DFT results

With DFT-PBEsol, we obtain for RuNi₂Pt₁₂ (I4/m) an electronic DOS in a window of about ±0.4 eV centered on the Fermi energy of 1.501 states/eV per atom, a near-E_F spin polarization of -9.05 % and a largest single-site spin moment (m_max) of 0.559 Bohr magnetons.
Calculations on OsHBr₂Cl₄ (C2/m) (-1% isotropic strain within the (100) plane) with rev-vdW-DF2 yield a largest single-site spin moment (m_max) of 1.831 Bohr magnetons, a strain energy of 0.762 meV/atom and a mean in-plane normal stress in the tension-positive convention of -0.351 GPa.
With GW (G0W0@r²SCAN), we obtain for NbLi₃O₄ (C2/m) a calculated lowest direct bandgap of 4.395 eV.
Calculations on AuRbCs₄O₂Se (P4/mmm) with DFT-HSE06 yield a calculated lowest direct bandgap of 2.337 eV.